Simulation summary

1. InGa3Al2N6 in P-4m2, +3% biaxial strain in the (001) plane, other dimensions held: DFT-PBE min. optical phonon freq. at Γ (imag. as negative) 94.08 cm-1
2. scheelite-type HfGeO₄, +1.5% strain applied along the [110] axis: SevenNet-0 (machine-learned potential) min. optical phonon freq. at Γ (imag. as negative) 122.0 cm-1
3. cubic ordered Sc₀.₂₅Ga₀.₇₅N in Pm3̄m, no. 221, (110) biaxial strain, ε = +0.5%: GFN1-xTB (tight binding) min. optical phonon freq. at Γ (imag. as negative) 101.5 cm-1
4. cubic PtYSb in F4̄3m, no. 216, (001) biaxial strain, ε = +1%: PET-OMat-S (machine-learned potential) min. optical phonon freq. at Γ (imag. as negative) 118.3 cm-1
5. tetragonal SnHgSeTe in P4/mmm, no. 123: PET-MAD-S 1.6 (machine-learned potential) min. optical phonon freq. at Γ (imag. as negative) -75.33 cm-1
6. InGaPAs in Pmm2: PW91 min. optical phonon freq. at Γ (imag. as negative) 65.29 cm-1
7. In3PAs2 in Pmm2, -1% biaxial strain in the (001) plane: DFT-r2SCAN min. optical phonon freq. at Γ (imag. as negative) 41.06 cm-1
8. LiAlFe4Se8 in F-43m: SevenNet-l3i5 (machine-learned potential) min. optical phonon freq. at Γ (imag. as negative) 42.66 cm-1
9. trigonal Cd₃HgS₂Se₂ in P3m1, no. 156, (0001) biaxial strain, ε = +3%: Stillinger-Weber (force field) min. optical phonon freq. at Γ (imag. as negative) 45.91 cm-1
10. rhombohedral TiPbI₆ in R3, no. 146: PET-OMat-S+D3(BJ) (machine-learned potential) min. optical phonon freq. at Γ (imag. as negative) 27.78 cm-1
11. hexagonal GaN in P6₃/mmc, no. 194: rev-vdW-DF2 min. optical phonon freq. at Γ (imag. as negative) 12.55 cm-1
12. cubic LuH₂, (110) biaxial strain, ε = -0.75%: DFT-PBEsol min. optical phonon freq. at Γ (imag. as negative) 1001 cm-1
13. Ga5P4As in Cm: GFN1-xTB (tight binding) min. optical phonon freq. at Γ (imag. as negative) 67.17 cm-1
14. PtTe₂, sheet: PET-MAD-S 1.6+D3(BJ) (machine-learned potential) min. optical phonon freq. at Γ (imag. as negative) 115.8 cm-1
15. trigonal SnHfS₄ in P3̄m1, no. 164, at p = 1 GPa: PBE+D3(BJ) min. optical phonon freq. at Γ (imag. as negative) 29.70 cm-1, average electronic part of the relative permittivity 8.641, orientationally averaged refractive index in the long-wavelength limit 2.940
16. YAlO3 in R-3c: MACE-MPA-0 (machine-learned potential) min. optical phonon freq. at Γ (imag. as negative) 50.44 cm-1
17. GeSi7 in Pm: GFN1-xTB (tight binding) min. optical phonon freq. at Γ (imag. as negative) 73.96 cm-1
18. hexagonal In₄AuNi₇ in P6̄m2, no. 187: MACE-MPA-0 (machine-learned potential) min. optical phonon freq. at Γ (imag. as negative) -66.17 cm-1
19. trigonal ordered Sn₀.₂₅Si₀.₇₅ in P3m1, no. 156, +3.6% strain applied along the [11̄00] axis: GFN1-xTB (tight binding) min. optical phonon freq. at Γ (imag. as negative) 55.13 cm-1
20. fluorite-type Al₂Pt, (001) biaxial strain, ε = -1%: MEAM (force field) min. optical phonon freq. at Γ (imag. as negative) -36.48 cm-1
21. tetragonal ordered Sc₀.₅Al₀.₅N in P4/mmm, no. 123, +1.6% (110) biaxial strain, out-of-plane dimension fixed: DFT-r2SCAN min. optical phonon freq. at Γ (imag. as negative) -75.79 cm-1
22. Zn4S2SeTe in P3m1: DFT (LDA) min. optical phonon freq. at Γ (imag. as negative) 37.66 cm-1
23. tetragonal RuO₂ in P4₂/mnm, no. 136, at p = 6 GPa: PET-OMat-S (machine-learned potential) min. optical phonon freq. at Γ (imag. as negative) 195.0 cm-1
24. 2H delafossite GaCuO₂, (0001) biaxial strain, ε = +3%: PET-OMAD-S+D3(BJ) (machine-learned potential) min. optical phonon freq. at Γ (imag. as negative) 43.08 cm-1